Calculated properties

1. the gas-phase reaction SiH3(NEt2) + HF → SiH2F(NEt2) + H2: ωB97M-V//PBE0-D3(BJ) (remark: not checked against measurements; the barrier from the reactants' complex may be much higher) ΔH^‡ at 298 K for one step, referenced to isolated reactants 93.1 kJ/mol, Gibbs free energy of activation at 298 K and 1 bar (one step, relative to separated reactants) 139 kJ/mol, Gibbs free energy of activation at 500 K and 1 bar (one step, relative to separated reactants) 171 kJ/mol, Gibbs free energy of activation at 700 K and 1 bar (one step, relative to separated reactants) 202 kJ/mol
2. gas-phase reaction NH3 + Si(OH)3(Si(OH)3) → SiH(OH)3 + Si(OH)3(NH2), second reactant: a molecular model of an oxygen vacancy, which is an Si-Si bond; surface modeled: silica: ωB97X-D3(BJ) (remark: another of the model's groups binds in the highest saddle, which may lie too low) relative entropy ΔS of the singlet TS in step 1 of 2 at 298 K and 1 bar (separated reactants as zero) -168.2 J/(mol K), zero-point correction to the barrier measured from the separated reactants for step 1 of 2 on the singlet pathway 15.4 kJ/mol
3. the gas-phase abstraction ZrCl4 + SiCl3 → ZrCl3 + SiCl4: ωB97X-D3(BJ) activation entropy ΔS‡ at 298 K and 1 bar for the doublet pathway from isolated reactants -169.9 J/(mol K), ZPE correction to the doublet barrier height measured from the isolated reactants 2.8 kJ/mol
4. hydroxylated wurtzite ZnO(0001), with 5.6 bridging OH per nm², reaction O-H* + Hf(NMe2)4 → O-Hf(NMe2)3* + HNMe2 (Hf(NMe2)4 = tetrakis(dimethylamido)hafnium), 1.08 nm² cell, gas at 10 Pa: transition-state theory on HSE06-D3(BJ)//r²SCAN+rVV10 (remark: r2SCAN+rVV10 missed its lab check on sticking probabilities; crowded by its periodic images; the polar slab has an unscreened field) lg(k_rev/s⁻¹), T = 250 °C 6.1, log10 of the reaction probability per surface collision at 250 °C 0.0
5. gaseous Ge(SH)2, name: bis(sulfanyl)germanium: ωB97X-D3(BJ) zero-point energy 0.538 eV, lowest normal-mode frequency (harmonic) 151 cm-1, harmonic wavenumber of the highest-frequency mode 2752 cm-1
6. Ti(CH3)(NH)Cl3 adsorbed on N/Ti-terminated TiN(100): rev-vdW-DF2 (remark: this method missed its lab check) formation energy w.r.t. Ti(s) + CH₄(g) + HCl(g) + NH₃(g) + H₂(g) -6.23 eV
7. gas-phase dissociation TiMeCl3 → TiCl3 + CH3: PBE0-D3(BJ)//ωB97X-D3(BJ) (remark: not checked against measurements) ΔE_diss(0 K) 2.16 eV
8. (2×1)-reconstructed Si(100) carrying one Cl on every dimer atom, etch step (*Si)GeCl3 + Cl2(g) → *SiCl + GeCl4(g) (Cl2 breaking the last Ge-Si back bond; once the site has reacted with 2 Cl2; Ge in place of the reacting Si atom), 1.18 nm² cell: HSE06-D3(BJ)//r²SCAN+rVV10 (remark: not checked against measurements; includes the strain of a crowded layer) energy of the separated products relative to the separated reactants -3.54 eV
9. clean molybdenum (110) surface, reaction Mo(NtBu)2(NMe2)2 → Mo(NtBu)(NMe2)2* + NtBu* (Mo(NtBu)2(NMe2)2 = bis(tert-butylimido)bis(dimethylamido)molybdenum) at a full inhibitor layer of pyridine (bound by pyridine → C5H4N* + ½ H2; 4.6 per nm²), 1.54 nm² cell: optB88-vdW//r²SCAN+rVV10 (remark: not checked against measurements; from a constrained structure, not a true saddle; the inhibitors move aside, over an unknown barrier) ΔETS (vs. separated reactants) 7.94 eV, transition-state energy relative to the adsorbed state 8.92 eV, inhibitor-induced shift in transition-state energy (inhibited minus uninhibited surface, each at its best site) 12.16 eV
10. an adlayer of atomic Br on Hf/N-terminated HfN(100), 1.03 nm² cell: RPBE//rev-vdW-DF2 (remark: not checked against measurements; the program warned about an electronic state) adsorbate formation energy averaged over the layer, 1.0 nm⁻², with the chemical potential set by Br₂(g) -2.81 eV, adsorbate formation energy averaged over the layer, 1.9 nm⁻², with the chemical potential set by Br₂(g) -2.74 eV, adsorbate formation energy averaged over the layer, 3.9 nm⁻², with the chemical potential set by Br₂(g) -2.58 eV, adsorbate formation energy averaged over the layer, 4.9 nm⁻², with the chemical potential set by Br₂(g) -2.53 eV, adsorbate formation energy averaged over the layer, 5.8 nm⁻², with the chemical potential set by Br₂(g) -2.34 eV, adsorbate formation energy averaged over the layer, 7.8 nm⁻², with the chemical potential set by Br₂(g) -2.16 eV
11. CH₃NCH₂(ads) on nitrogen-terminated ε-TaN(10-11): detailed balance with unit sticking on r²SCAN+rVV10//rev-vdW-DF2 (remark: the same calculation in rev-vdW-DF2 missed its lab check on binding energies) log10 k_des(200 °C) in s⁻¹ -19.5, log10 k_des(300 °C) in s⁻¹ -13.0, log10 k_des(400 °C) in s⁻¹ -8.4
12. amorphous mixed oxide of indium, gallium and zinc in the atomic proportions 1:1:2, O atom (bonded to 2 In and 2 Zn; 3.36 Å from the defect) at an O vacancy holding one H (charge -1; as H on metal; the missing O was bonded to 1 Ga and 2 Zn; nearest metals Ga at 1.8 Å, Zn at 2.0 Å, Zn at 2.6 Å, Zn at 3.2 Å and Zn at 3.7 Å): r2SCAN (remark: not checked against measurements; a learned potential made the glass; it may ionize in a larger cell; metals trap two of the electrons, and in HSE06 such forms are almost never as stable as charge +1; includes a lasting rearrangement of the glass; without the cell's charged background, about 0.2 eV higher per unit of positive charge; with the core hole its sign may differ) initial-state O 1s core-level binding energy shift relative to the O average in the defect-free film -0.39 eV, initial-state O 1s core-level shift (CLS) from the same atom's binding energy in the pristine structure 0.18 eV